Gd2GeO5 [P21/c, no. 14], one gadolinium and one germanium atom with their lattice sites swapped, charge: 0 | r2SCAN | formation energy of a pair of neighbouring anti-site defects: 3.40 eV
Cd2HgMgSe4 [I-42m, no. 121], antisite cadmium on the magnesium sublattice, under the most favorable growth conditions for the defect | r2SCAN+rVV10 with HSE06 band edges | defect formation enthalpy with the Fermi energy at midgap: -0.02 eV
MnSrAsF(114) surface [P4/nmm, no. 129], outermost layer As, subsurface Sr | r2SCAN | sphere-integrated magnetisation of the outermost manganese atoms: 4.00 μB
BeZn3S4 [I-42m, no. 121], antisite zinc on the beryllium sublattice, under the most favorable growth conditions for the defect | r2SCAN with HSE06 band edges | formation energy at the VBM for charge state +2: 0.99 eV | formation energy at the VBM for charge state 0: 0.05 eV | formation energy at the VBM for charge state -2: 8.38 eV